Simulation summary

## WVO$_{4}$ (Pmn2$_{1}$), (010) plane strained biaxially by -1.5%
DFT-PBE results
computed band gap: 0.00 eV